{"formula": "gaseous SnCl(NH2)3⁺", "case": "doublet, cation of: triamidochlorotin", "xc": "ωB97X-D3(BJ)", "R_Sn–Cl [Å]": 2.264, "min. Sn-N distance (centre to ligand) [Å]": 1.961, "center-to-ligand d_max(Sn–N) [Å]": 2.222, "smallest angle between Sn–Cl and Sn–N bonds at the same Sn atom [°]": 94, "largest angle subtended at Sn by Cl and N [°]": 117, "smallest N–Sn–N bond angle [°]": 97}